Computed values

We ran GGA-PBEsol on substitutional lutetium on the bismuth site in rhombohedral Bi2Se3 (1 in 14) (remark: doubtful: it includes the strain energy of another functional's geometry) and found that its substitutional energy is -3.40 eV. We ran HSE on substitutional bromine on the oxygen site (next to 2 Ga and 1 Ta) in wolframite-type GaTaO4 (1 in 16) (remark: doubtful: it includes the strain energy of another functional's geometry) and found that its substitutional energy is 6.67 eV. We ran AM05 on substitutional germanium on the bismuth site in Au5CuBi (No. 123) (1 in 4) (remark: doubtful: it includes the strain energy of another functional's geometry) and found that its substitutional energy is 0.57 eV. When substitutional selenium on the antimony site in GaAlSb2 (No. 21) (1 in 16) is calculated with r2SCAN+D3(BJ)-ATM (remark: doubtful: the cells may differ in a second way, such as a distortion that only some of them made, so their differences needn't come from the stated change), the substitutional energy is -0.65 eV. When Cu substituting for Zn (next to 3 Hf, 8 Ni and 3 Zn) in HfNi3Zn2 (P-3m1) (1 in 12) is calculated with DFT-LDA (remark: doubtful: it includes the strain energy of another functional's geometry), the substitutional energy is 0.50 eV. We ran HSE on substitutional gallium on the boron site in Mg2Ir5B2As (No. 127) (1 in 12) (remark: doubtful) and found that its substitutional energy is 1.75 eV. We ran r²SCAN on substitutional tin on the gallium site in Sr3Ga3Ge2TaO14 (No. 150) (1 in 6) and found that its substitutional energy is 2.85 eV. When substitutional cesium on the potassium site (next to 7 K and 4 P) in K5AuP2 (No. 194) (1 in 30) is calculated with HSE, the substitutional energy is 0.13 eV. When substitutional oxygen on the nitrogen site (next to 3 Mo and 3 Zr) in ZrMoN2 (No. 62) (1 in 16) is calculated with r²SCAN, the substitutional energy is -1.30 eV. When Sc substituting for In in zinc-blende InP (F-43m) (1 in 16) is calculated with DFT-LDA, the substitutional energy is -1.24 eV. When substitutional antimony on the germanium site in Cu9Al2Ge (No. 123) (1 in 4) is calculated with DFT-LDA (remark: doubtful: it includes the strain energy of another functional's geometry), the substitutional energy is 0.67 eV. We ran r2SCAN+D3(BJ) on substitutional palladium on the niobium site in 1T-NbS2 (1 in 9) and found that its substitutional energy is 3.38 eV.